DFT results

- IrBiTe (P213), (001) surface, 6.5 Å film: TASK E_vac − E_CBM 4.0 eV
- ordered In0.75Ga0.25Te0.5Se0.5 (Pm), atomically thin sheet, 2-layer: MVS (remark: doubtful) E_vac − E_CBM 4.2 eV
- Y5In3 (C2/c), Zr incorporated on the Y sublattice (ZrY) (6-fold site), site fraction 1/20: HSE06 (remark: doubtful: the average over energy may be far from the value at the Fermi level itself, and can even change the other way) average DOS within approximately ±0.4 eV of the Fermi level 0.610 states/eV per atom
- LuScFe4C4 (F222): PBEsol cell volume per atom 10 Å³ per atom